Ba2AgIn4Al3 [P-4m2, No. 115] | r2SCAN | crystallographic density D_x 5.75 g/cm³
Sr2PdAuSb2 [P-6m2, No. 187] | r²SCAN+rVV10 | perceptual lightness L* 71 | CIELAB a* (+ red, − green) -6 | b* (CIELAB color) 3 | chroma C* 7